non-crystalline SiO2 with 4.1 surface OH groups per square nanometer, reaction O-H* + HfCpCl3 → O-Hf(C5H5)Cl2* + HCl (HfCpCl3 = trichloro(cyclopentadienyl)hafnium) at a full inhibitor layer of acetic acid (bound by AcOH + OH* → C2H3O2* + H2O; 3.4 per nm²), 1.45 nm² cell, gas at 10 Pa; transition-state theory on rev-vdW-DF2//r²SCAN+rVV10 (remark: not checked against measurements; an unconfirmed saddle; one patch of a glass that a learned potential made; the separated products may be too high; the slab has a lower form; with estimated vibrations); log10 of the net rate per site in s⁻¹, ignoring competing reactions (150 °C) -12.0; log10 of the net rate per site in s⁻¹, ignoring competing reactions (250 °C) -10.2; log10 of the net rate per site in s⁻¹, ignoring competing reactions (350 °C) -8.9